Computed values

Calculations on CrRhAl2 [Fm-3m] with r²SCAN yield a plasma frequency of 4.02 eV, a rms Fermi velocity of 5.30 ×10⁵ m/s, a resistivity times mean free path of 20.1 ×10⁻¹⁶ Ω m² and a spin polarisation of current of 26 %.

With r²SCAN, we obtain for YMnAl<sub>2</sub> [Cmcm, orthorhombic] a plasma frequency of 3.62 eV, a rms Fermi velocity of 4.35 ×10⁵ m/s, a resistivity times mean free path of 17.8 ×10⁻¹⁶ Ω m², a lowest plasma frequency of 3.28 eV, a highest plasma frequency of 4.02 eV and a resistivity times mean free path along best axis of 13.2 ×10⁻¹⁶ Ω m².

With r²SCAN, we obtain for HfPd<sub>2</sub>Zn [P4/mmm, tetragonal] a plasma frequency of 4.97 eV, a rms Fermi velocity of 5.29 ×10⁵ m/s, a resistivity times mean free path of 11.1 ×10⁻¹⁶ Ω m², a lowest plasma frequency of 4.29 eV, a highest plasma frequency of 5.28 eV and a resistivity times mean free path along best axis of 10.9 ×10⁻¹⁶ Ω m².

With r²SCAN, we obtain for Pt3Au5 [Cmmm] a plasma frequency of 6.38 eV, a rms Fermi velocity of 7.54 ×10⁵ m/s, a resistivity times mean free path of 9.78 ×10⁻¹⁶ Ω m², a lowest plasma frequency of 6.09 eV, a highest plasma frequency of 6.79 eV and a resistivity times mean free path along best axis of 8.78 ×10⁻¹⁶ Ω m².

With r²SCAN, we obtain for LaYCuSi<sub>3</sub> [Fmmm, orthorhombic] a plasma frequency of 2.91 eV, a rms Fermi velocity of 4.75 ×10⁵ m/s, a resistivity times mean free path of 29.9 ×10⁻¹⁶ Ω m², a lowest plasma frequency of 2.68 eV, a highest plasma frequency of 3.19 eV and a resistivity times mean free path along best axis of 25.8 ×10⁻¹⁶ Ω m².

With r²SCAN, we obtain for YFe<sub>8</sub>Al<sub>4</sub> [I4/mmm, tetragonal] a plasma frequency of 3.42 eV, a rms Fermi velocity of 3.17 ×10⁵ m/s, a resistivity times mean free path of 16.3 ×10⁻¹⁶ Ω m², a lowest plasma frequency of 3.08 eV, a highest plasma frequency of 3.57 eV and a resistivity times mean free path along best axis of 16.2 ×10⁻¹⁶ Ω m².

Calculations on LaCrAs<sub>2</sub> [R-3m, rhombohedral] with r²SCAN yield a plasma frequency of 0.83 eV, a rms Fermi velocity of 3.34 ×10⁵ m/s and a resistivity times mean free path of 267 ×10⁻¹⁶ Ω m².

Calculations on Pd<sub>6</sub>CuIn<sub>5</sub> [Immm, orthorhombic] with r²SCAN yield a plasma frequency of 6.80 eV, a rms Fermi velocity of 9.28 ×10⁵ m/s, a resistivity times mean free path of 10.2 ×10⁻¹⁶ Ω m², a lowest plasma frequency of 6.48 eV, a highest plasma frequency of 7.11 eV and a resistivity times mean free path along best axis of 9.51 ×10⁻¹⁶ Ω m².

Calculations on Sc<sub>2</sub>Rh<sub>4</sub>Ir<sub>2</sub>B [I4/mmm, tetragonal] with r²SCAN yield a plasma frequency of 5.27 eV, a rms Fermi velocity of 5.59 ×10⁵ m/s, a resistivity times mean free path of 10.1 ×10⁻¹⁶ Ω m², a lowest plasma frequency of 5.13 eV, a highest plasma frequency of 5.53 eV and a resistivity times mean free path along best axis of 9.51 ×10⁻¹⁶ Ω m².

With r²SCAN, we obtain for Sr<sub>3</sub>Pt<sub>2</sub>Sn<sub>4</sub> [C2/m, monoclinic] a plasma frequency of 2.34 eV, a rms Fermi velocity of 4.73 ×10⁵ m/s, a resistivity times mean free path of 44.7 ×10⁻¹⁶ Ω m², a lowest plasma frequency of 1.92 eV, a highest plasma frequency of 2.54 eV and a resistivity times mean free path along best axis of 36.0 ×10⁻¹⁶ Ω m².

With r²SCAN, we obtain for Sr2CuGa [P21/m] a plasma frequency of 2.25 eV, a rms Fermi velocity of 3.40 ×10⁵ m/s, a resistivity times mean free path of 38.8 ×10⁻¹⁶ Ω m², a lowest plasma frequency of 1.19 eV, a highest plasma frequency of 3.38 eV and a resistivity times mean free path along best axis of 19.4 ×10⁻¹⁶ Ω m².

Calculations on NiPd<sub>8</sub>Pt<sub>2</sub> [C2/m, monoclinic] with r²SCAN yield a plasma frequency of 4.59 eV, a rms Fermi velocity of 3.19 ×10⁵ m/s, a resistivity times mean free path of 9.82 ×10⁻¹⁶ Ω m², a lowest plasma frequency of 4.35 eV, a highest plasma frequency of 4.80 eV and a resistivity times mean free path along best axis of 9.00 ×10⁻¹⁶ Ω m².

Calculations on Mn<sub>3</sub>Ni<sub>2</sub> [P4/mmm, tetragonal] with r²SCAN yield a plasma frequency of 4.45 eV, a rms Fermi velocity of 5.00 ×10⁵ m/s, a resistivity times mean free path of 14.4 ×10⁻¹⁶ Ω m², a lowest plasma frequency of 3.91 eV, a highest plasma frequency of 4.69 eV and a resistivity times mean free path along best axis of 12.5 ×10⁻¹⁶ Ω m².

Calculations on BaAu<sub>5</sub> [R32, rhombohedral] with r²SCAN yield a plasma frequency of 4.09 eV, a rms Fermi velocity of 7.39 ×10⁵ m/s, a resistivity times mean free path of 22.0 ×10⁻¹⁶ Ω m², a lowest plasma frequency of 3.75 eV, a highest plasma frequency of 4.70 eV and a resistivity times mean free path along best axis of 16.6 ×10⁻¹⁶ Ω m².

With r²SCAN, we obtain for Cu<sub>2</sub>AuZn [P4/mmm, tetragonal] a plasma frequency of 8.55 eV, a rms Fermi velocity of 11.6 ×10⁵ m/s, a resistivity times mean free path of 8.00 ×10⁻¹⁶ Ω m², a lowest plasma frequency of 8.16 eV, a highest plasma frequency of 8.74 eV and a resistivity times mean free path along best axis of 7.85 ×10⁻¹⁶ Ω m².

With r²SCAN+rVV10, we obtain for AgSb4 [P21/c] a plasma frequency of 3.04 eV, a rms Fermi velocity of 5.61 ×10⁵ m/s, a resistivity times mean free path of 31.9 ×10⁻¹⁶ Ω m², a lowest plasma frequency of 2.78 eV, a highest plasma frequency of 3.38 eV and a resistivity times mean free path along best axis of 25.1 ×10⁻¹⁶ Ω m².

Calculations on Ca<sub>3</sub>Ga<sub>3</sub>Al<sub>2</sub> [Cmcm, orthorhombic] with r²SCAN yield a plasma frequency of 2.78 eV, a rms Fermi velocity of 4.89 ×10⁵ m/s, a resistivity times mean free path of 32.9 ×10⁻¹⁶ Ω m², a lowest plasma frequency of 1.95 eV, a highest plasma frequency of 3.66 eV and a resistivity times mean free path along best axis of 19.7 ×10⁻¹⁶ Ω m².

Calculations on NiSbF [Pmmn, orthorhombic] with r²SCAN yield a plasma frequency of 4.84 eV, a rms Fermi velocity of 5.79 ×10⁵ m/s, a resistivity times mean free path of 13.2 ×10⁻¹⁶ Ω m², a lowest plasma frequency of 2.97 eV, a highest plasma frequency of 5.56 eV and a resistivity times mean free path along best axis of 10.5 ×10⁻¹⁶ Ω m².

Calculations on Sr<sub>4</sub>Ag<sub>3</sub>Ge [Pmm2, orthorhombic] with r²SCAN yield a plasma frequency of 2.56 eV, a rms Fermi velocity of 3.48 ×10⁵ m/s, a resistivity times mean free path of 29.5 ×10⁻¹⁶ Ω m², a lowest plasma frequency of 2.04 eV, a highest plasma frequency of 2.83 eV and a resistivity times mean free path along best axis of 25.2 ×10⁻¹⁶ Ω m².

With r²SCAN, we obtain for Sc4Ir2PtZn [R-3m] a plasma frequency of 4.16 eV, a rms Fermi velocity of 5.44 ×10⁵ m/s, a resistivity times mean free path of 16.0 ×10⁻¹⁶ Ω m², a lowest plasma frequency of 3.93 eV, a highest plasma frequency of 4.27 eV and a resistivity times mean free path along best axis of 15.5 ×10⁻¹⁶ Ω m².

Calculations on Hf<sub>4</sub>GaC<sub>2</sub> [Cmcm, orthorhombic] with r²SCAN yield a plasma frequency of 3.69 eV, a rms Fermi velocity of 4.44 ×10⁵ m/s, a resistivity times mean free path of 16.9 ×10⁻¹⁶ Ω m², a lowest plasma frequency of 2.69 eV, a highest plasma frequency of 4.77 eV and a resistivity times mean free path along best axis of 10.7 ×10⁻¹⁶ Ω m².

Calculations on ZrTi5 [C2/c] with r²SCAN yield a plasma frequency of 2.36 eV, a rms Fermi velocity of 2.20 ×10⁵ m/s, a resistivity times mean free path of 21.5 ×10⁻¹⁶ Ω m², a lowest plasma frequency of 2.29 eV, a highest plasma frequency of 2.48 eV and a resistivity times mean free path along best axis of 20.3 ×10⁻¹⁶ Ω m².

With r²SCAN, we obtain for Y<sub>4</sub>Ta<sub>2</sub>Sn<sub>3</sub>C<sub>3</sub> [C2/c, monoclinic] a plasma frequency of 2.48 eV, a rms Fermi velocity of 3.64 ×10⁵ m/s, a resistivity times mean free path of 30.7 ×10⁻¹⁶ Ω m², a lowest plasma frequency of 1.54 eV, a highest plasma frequency of 3.08 eV and a resistivity times mean free path along best axis of 20.6 ×10⁻¹⁶ Ω m².

With r²SCAN, we obtain for BaCaGe3 [Cmcm] a plasma frequency of 3.16 eV, a rms Fermi velocity of 5.18 ×10⁵ m/s, a resistivity times mean free path of 27.5 ×10⁻¹⁶ Ω m², a lowest plasma frequency of 1.88 eV, a highest plasma frequency of 4.22 eV and a resistivity times mean free path along best axis of 17.2 ×10⁻¹⁶ Ω m².

Calculations on Hf<sub>2</sub>TiNiIr<sub>2</sub>Al<sub>3</sub> [Amm2, orthorhombic] with r²SCAN yield a plasma frequency of 1.61 eV, a rms Fermi velocity of 2.90 ×10⁵ m/s, a resistivity times mean free path of 60.5 ×10⁻¹⁶ Ω m², a lowest plasma frequency of 0.73 eV, a highest plasma frequency of 2.49 eV and a resistivity times mean free path along best axis of 27.6 ×10⁻¹⁶ Ω m².

With r²SCAN+rVV10, we obtain for PdTe<sub>2</sub>Se<sub>4</sub> [Cmmm, orthorhombic] a plasma frequency of 4.84 eV, a rms Fermi velocity of 6.89 ×10⁵ m/s, a resistivity times mean free path of 16.3 ×10⁻¹⁶ Ω m², a lowest plasma frequency of 4.51 eV, a highest plasma frequency of 5.27 eV and a resistivity times mean free path along best axis of 14.2 ×10⁻¹⁶ Ω m².

Calculations on Y<sub>7</sub>BCl<sub>12</sub> [R-3, rhombohedral] with r²SCAN+rVV10 yield a plasma frequency of 0.97 eV, a rms Fermi velocity of 1.90 ×10⁵ m/s, a resistivity times mean free path of 114 ×10⁻¹⁶ Ω m², a lowest plasma frequency of 0.66 eV, a highest plasma frequency of 1.40 eV and a resistivity times mean free path along best axis of 61.4 ×10⁻¹⁶ Ω m².

With r²SCAN, we obtain for Cu<sub>8</sub>As<sub>2</sub>P [Immm, orthorhombic] a plasma frequency of 4.67 eV, a rms Fermi velocity of 7.08 ×10⁵ m/s, a resistivity times mean free path of 16.9 ×10⁻¹⁶ Ω m², a lowest plasma frequency of 4.27 eV, a highest plasma frequency of 4.94 eV and a resistivity times mean free path along best axis of 14.8 ×10⁻¹⁶ Ω m².

Calculations on Ba4TiIr3O12 [R-3m] with r²SCAN yield a plasma frequency of 0.99 eV, a rms Fermi velocity of 1.24 ×10⁵ m/s, a resistivity times mean free path of 65.0 ×10⁻¹⁶ Ω m², a lowest plasma frequency of 0.93 eV, a highest plasma frequency of 1.11 eV and a resistivity times mean free path along best axis of 55.4 ×10⁻¹⁶ Ω m².

Calculations on La2Y2O [P4/mmm] with r²SCAN+rVV10 yield a plasma frequency of 3.84 eV, a rms Fermi velocity of 4.60 ×10⁵ m/s, a resistivity times mean free path of 15.8 ×10⁻¹⁶ Ω m², a lowest plasma frequency of 3.84 eV, a highest plasma frequency of 3.84 eV and a resistivity times mean free path along best axis of 15.4 ×10⁻¹⁶ Ω m².

Calculations on Ba2Tb2Co4O11 [P2] with r²SCAN+U yield a plasma frequency of 1.89 eV, a rms Fermi velocity of 4.47 ×10⁵ m/s, a resistivity times mean free path of 67.1 ×10⁻¹⁶ Ω m², a lowest plasma frequency of 0.24 eV, a highest plasma frequency of 2.91 eV and a resistivity times mean free path along best axis of 29.1 ×10⁻¹⁶ Ω m².

Calculations on CaMgZnAl [F-43m] with r²SCAN yield a plasma frequency of 6.04 eV, a rms Fermi velocity of 10.6 ×10⁵ m/s and a resistivity times mean free path of 14.3 ×10⁻¹⁶ Ω m².